First-principles data

With r2SCAN+rVV10, we obtain for PbLaAgTe₃ in P2₁/m a magnitude of the La quadrupole coupling constant of 27.7 MHz and a frequency of the uppermost La NQR line of 5.90 MHz.